DFT results

PBEsol + Boltzmann transport run on cubic Al2Pd (No. 225) (remark: the same calculation in r2SCAN missed its lab check) finished: resistivity due to electron-phonon scattering at 295 K = 6.00 μΩ-cm, resistivity due to electron-phonon scattering at 373 K = 7.79 μΩ-cm, resistivity due to electron-phonon scattering at 673 K = 14.5 μΩ-cm
r2SCAN + Boltzmann transport run on B19 CdAu (No. 51) (remark: this method missed its lab check) finished: a-axis phonon-limited resistivity at 295 K = 6.83 μΩ-cm, b-axis phonon-limited resistivity at 295 K = 8.27 μΩ-cm, ρ_ph along the c axis at 295 K = 8.12 μΩ-cm, orientationally averaged phonon-limited resistivity at 295 K = 7.69 μΩ-cm
RPBE + Boltzmann transport with electron-phonon scattering run on Heusler InTiCu2 (remark: the same calculation in r2SCAN missed its lab check) finished: resistivity due to electron-phonon scattering at 295 K = 20.9 μΩ-cm, electron mean free path at 295 K, ρλ/ρ_ph = 6.14 nm
r2SCAN + Boltzmann transport with electron-phonon scattering run on cubic PdLi2Sb (No. 216) (remark: this method missed its lab check) finished: resistivity due to electron-phonon scattering at 295 K = 14.1 μΩ-cm, electron mean free path at 295 K, ρλ/ρ_ph = 8.30 nm
r2SCAN + Boltzmann transport run on cubic Al2RhLi (No. 225) (remark: this method missed its lab check) finished: resistivity due to electron-phonon scattering at 295 K = 8.56 μΩ-cm, resistivity due to electron-phonon scattering at 373 K = 11.2 μΩ-cm, resistivity due to electron-phonon scattering at 673 K = 20.9 μΩ-cm
PBEsol + Boltzmann transport run on cubic Cu4MgY (No. 216) (remark: the same calculation in r2SCAN missed its lab check) finished: resistivity due to electron-phonon scattering at 295 K = 13.3 μΩ-cm, resistivity due to electron-phonon scattering at 373 K = 17.3 μΩ-cm, resistivity due to electron-phonon scattering at 673 K = 33.7 μΩ-cm
PBEsol + Boltzmann transport with electron-phonon scattering run on tetragonal Ag2Y (No. 139) (remark: the same calculation in r2SCAN missed its lab check) finished: a-axis phonon-limited resistivity at 295 K = 10.1 μΩ-cm, ρ_ph along the c axis at 295 K = 11.4 μΩ-cm, phonon-limited electrical resistivity at 295 K from the direction-averaged conductivity = 10.5 μΩ-cm, electron mean free path at 295 K, ρλ/ρ_ph = 15.1 nm
r2SCAN + Boltzmann transport run on tetragonal dicopper antimonide (No. 129) (remark: this method missed its lab check) finished: a-axis phonon-limited resistivity at 295 K = 8.69 μΩ-cm, ρ_ph along the c axis at 295 K = 11.0 μΩ-cm, orientationally averaged phonon-limited resistivity at 295 K = 9.34 μΩ-cm
r2SCAN + Boltzmann transport with electron-phonon scattering run on β1-trinickel silicide (remark: this method missed its lab check) finished: resistivity due to electron-phonon scattering at 295 K = 35.2 μΩ-cm, electron mean free path at 295 K, ρλ/ρ_ph = 6.83 nm
PBEsol + Boltzmann transport run on tetragonal Ru2YSi2 (No. 139) (remark: the same calculation in r2SCAN missed its lab check) finished: a-axis phonon-limited resistivity at 295 K = 18.5 μΩ-cm, ρ_ph along the c axis at 295 K = 10.5 μΩ-cm, orientationally averaged phonon-limited resistivity at 295 K = 14.7 μΩ-cm
PBEsol + Boltzmann transport with electron-phonon scattering run on CsCl-type Mg0.5Hg0.5 (remark: the same calculation in r2SCAN missed its lab check; the phonons aren't converged) finished: resistivity due to electron-phonon scattering at 295 K = 6.05 μΩ-cm, electron mean free path at 295 K, ρλ/ρ_ph = 12.9 nm
PBEsol + Boltzmann transport with electron-phonon scattering run on NbIr3 (Pm-3m) (remark: the same calculation in r2SCAN missed its lab check) finished: resistivity due to electron-phonon scattering at 295 K = 7.54 μΩ-cm, electron mean free path at 295 K, ρλ/ρ_ph = 15.8 nm
RPBE + Boltzmann transport run on half-Heusler SnCuMg (remark: the same calculation in r2SCAN missed its lab check) finished: resistivity due to electron-phonon scattering at 295 K = 6.72 μΩ-cm, resistivity due to electron-phonon scattering at 373 K = 8.63 μΩ-cm, resistivity due to electron-phonon scattering at 673 K = 15.9 μΩ-cm
r2SCAN + Boltzmann transport with electron-phonon scattering run on orthorhombic lanthanum nickel dicarbide (No. 38), lattice parameters a < b < c (remark: this method missed its lab check; the phonons aren't converged) finished: a-axis phonon-limited resistivity at 295 K = 71.3 μΩ-cm, b-axis phonon-limited resistivity at 295 K = 93.3 μΩ-cm, ρ_ph along the c axis at 295 K = 118 μΩ-cm, phonon-limited electrical resistivity at 295 K from the direction-averaged conductivity = 90.3 μΩ-cm, electron mean free path at 295 K, ρλ/ρ_ph = 1.90 nm
r2SCAN + SOC + Boltzmann transport run on C15 Mo2Zr (No. 227) (remark: the same calculation in r2SCAN missed its lab check) finished: resistivity due to electron-phonon scattering at 295 K = 12.9 μΩ-cm, resistivity due to electron-phonon scattering at 373 K = 16.7 μΩ-cm, resistivity due to electron-phonon scattering at 673 K = 31.2 μΩ-cm
r2SCAN + SOC + Boltzmann transport run on L12 Pd3Sc (remark: the same calculation in r2SCAN missed its lab check) finished: resistivity due to electron-phonon scattering at 295 K = 11.9 μΩ-cm, resistivity due to electron-phonon scattering at 373 K = 15.0 μΩ-cm, resistivity due to electron-phonon scattering at 673 K = 25.0 μΩ-cm
RPBE + Boltzmann transport with electron-phonon scattering run on cubic CdAu3 (No. 221) (remark: the same calculation in r2SCAN missed its lab check) finished: resistivity due to electron-phonon scattering at 295 K = 7.23 μΩ-cm, electron mean free path at 295 K, ρλ/ρ_ph = 12.6 nm
PBEsol + Boltzmann transport run on orthorhombic lutetium monosilicide (No. 63) (remark: the same calculation in r2SCAN missed its lab check) finished: a-axis phonon-limited resistivity at 295 K = 48.6 μΩ-cm, b-axis phonon-limited resistivity at 295 K = 29.5 μΩ-cm, ρ_ph along the c axis at 295 K = 9.14 μΩ-cm, orientationally averaged phonon-limited resistivity at 295 K = 18.3 μΩ-cm
r2SCAN + Boltzmann transport with electron-phonon scattering run on AuCu3-type Tl3Y (No. 221) (remark: this method missed its lab check) finished: resistivity due to electron-phonon scattering at 295 K = 17.2 μΩ-cm, electron mean free path at 295 K, ρλ/ρ_ph = 6.77 nm
RPBE + Boltzmann transport with electron-phonon scattering run on half-Heusler MgNiSb (F-43m) (remark: the same calculation in r2SCAN missed its lab check) finished: resistivity due to electron-phonon scattering at 295 K = 9.83 μΩ-cm, electron mean free path at 295 K, ρλ/ρ_ph = 11.0 nm
PBEsol + Boltzmann transport run on breithauptite (nickel monoantimonide) (remark: the same calculation in r2SCAN missed its lab check) finished: a-axis phonon-limited resistivity at 295 K = 7.91 μΩ-cm, ρ_ph along the c axis at 295 K = 10.3 μΩ-cm, orientationally averaged phonon-limited resistivity at 295 K = 8.58 μΩ-cm
PBEsol + Boltzmann transport run on tetragonal Be2Ta3 (No. 127) (remark: the same calculation in r2SCAN missed its lab check; the phonons aren't converged; the mean free path is too short for Boltzmann transport to be reliable) finished: a-axis phonon-limited resistivity at 295 K = 40.4 μΩ-cm, ρ_ph along the c axis at 295 K = 23.0 μΩ-cm, orientationally averaged phonon-limited resistivity at 295 K = 32.3 μΩ-cm
r2SCAN + Boltzmann transport with electron-phonon scattering run on half-Heusler SnAuMg (No. 216) (remark: this method missed its lab check) finished: resistivity due to electron-phonon scattering at 295 K = 7.35 μΩ-cm, electron mean free path at 295 K, ρλ/ρ_ph = 16.3 nm
r2SCAN + Boltzmann transport with electron-phonon scattering run on β1-NiZn (P4/mmm) (remark: this method missed its lab check) finished: a-axis phonon-limited resistivity at 295 K = 4.91 μΩ-cm, ρ_ph along the c axis at 295 K = 2.49 μΩ-cm, phonon-limited electrical resistivity at 295 K from the direction-averaged conductivity = 3.71 μΩ-cm, electron mean free path at 295 K, ρλ/ρ_ph = 26.9 nm